DFT results

Crystal	Symmetry	System	Functional	Remark	Electronic DOS in a window of about ±0.4 eV centered on the Fermi energy [states/eV per atom]	Near-E_F spin polarization [%]	Total spin magnetic moment of the cell [μ_B]	Largest single-site spin moment (m_max) [μ_B]
rhombohedral Cr3GaTiSe8	R3m, No. 160	neutral Se monovacancy (VSe) (next to 3 Cr), 26-atom cell	DFT-PBEsol	doubtful: the moment doesn't fit the electron count, so bands are partly filled on this k-mesh	0.327	-1.94	19.06	3.044